| compound | case | method | remark | contribution of the assigned motion to the band [%] |
|---|---|---|---|---|
| otherwise H-covered Si(001)-2×1, with its top layer of Ge | band of the antisymmetric stretch of H bonded to B and Ge (mixed with the symmetric stretch of H bonded to B and Ge; one mode per cell) at the reacting site after the step B2H6(g) → BH3* + BH3(g) (at the two atoms of one dimer (bare Ge and bare Ge)), 2.4 nm² cell | r2SCAN+rVV10 | the product may have lower forms | 65 |
| amorphous SiO<sub>2</sub> surface model (OH coverage = 4.1 nm⁻²) | band of the rock of CH3 bonded to N (mixed with the antisymmetric N-C stretch of CH3 bonded to N; the 4th highest in wavenumber of 4 such; one mode per cell) at the reacting site after the step O-H* + O-Hf(C5H5)(NMe2)2* → (O)2Hf(C5H5)(NMe2)* + HNMe2 (earlier: HfCp(NMe2)3 binds at O-H and loses NMe2 as HNMe2), computational cell 1.5 nm² in area | r2SCAN+rVV10 | one small patch, and a learned potential made the glass; the product may have lower forms | 56 |